{"formula": "the reaction MoI4* → MoI3* + I* on Mo(110) precovered with 10.7 NH per nm²", "case": "1.12 nm² cell", "xc": "r²SCAN+rVV10//rev-vdW-DF2", "remark": "the same calculation in rev-vdW-DF2 missed its lab check on clean surfaces' barriers; the barrier may be far too high, as the path may not begin at the reactant's lowest pose; the layer rearranges into a higher form than its reference, and a lower one may exist", "energy of the transition state relative to the gas-phase reactant [eV]": -2.39}
{"formula": "reaction H2O2* → 2 OH* on Ir(111) precovered with 1.9 hfac per nm²", "case": "1.61 nm² cell, hfac: hexafluoroacetylacetonate", "xc": "optB88-vdW//rev-vdW-DF2", "remark": "the same calculation in rev-vdW-DF2 missed its lab check on clean surfaces' barriers; the saddle has no imaginary mode on a rigid slab; any barrier to entering the layer is left out; the saddle is mainly another motion than the bond's breaking", "energy of the transition state relative to the gas-phase reactant [eV]": -0.91}
{"formula": "step CH₃CH₂OH* → CH₃CH₂O* + H* on p-cymene-precovered Ru(0001) (0.6 p-cymene/nm²)", "case": "1.59 nm² cell, cymene: p-cymene", "xc": "RPBE//rev-vdW-DF2", "remark": "any barrier to entering the layer is left out", "energy of the transition state relative to the gas-phase reactant [eV]": 0.81}
{"formula": "reaction Rh(C2H4)2(acac)* → Rh(C2H4)2* + acac* on Rh(111) precovered with 10.2 O per nm²", "case": "1.57 nm² cell, acac: acetylacetonate", "xc": "optB88-vdW//rev-vdW-DF2", "remark": "the same calculation in rev-vdW-DF2 missed its lab check on clean surfaces' barriers", "energy of the transition state relative to the gas-phase reactant [eV]": -0.12}
{"formula": "loss of CO from adsorbed Ru(CO)₄, giving Ru(CO)₃* and CO*, on Al-terminated RuAl(100) already carrying 1.9 CH₃CH(CH₂)CH₃ per nm²", "case": "slab area 1.07 × 10⁻¹⁴ cm² per cell", "xc": "RPBE//rev-vdW-DF2", "energy of the transition state relative to the gas-phase reactant [eV]": -1.08, "energy of the transition state less that on the clean surface, both relative to the gas [eV]": 0.85}
{"formula": "the reaction Pt(CH3)2(CO)2* → Pt(CH3)(CO)2* + CH3* on Si-terminated PtSi(011) (axes b < a < c) precovered with 3.8 CH3 per nm²", "case": "1.58 nm² cell", "xc": "RPBE//rev-vdW-DF2", "energy of the transition state relative to the gas-phase reactant [eV]": 0.66, "energy of the transition state less that on the clean surface, both relative to the gas [eV]": 0.41}
{"formula": "the reaction Ni(iPr-dad)2* → Ni(CH3CH(CH3)NCHCHNC(CH3)CH3)(iPr-dad)* + H* on Al/Ni-terminated NiAl(110) precovered with 0.6 iPr-dad per nm²", "case": "1.64 nm² cell, iPr-dad: 1,4-diisopropyl-1,4-diazabutadiene", "xc": "r²SCAN+rVV10//rev-vdW-DF2", "remark": "the same calculation in rev-vdW-DF2 missed its lab check on clean surfaces' barriers; any barrier to entering the layer is left out", "energy of the transition state relative to the gas-phase reactant [eV]": -0.73}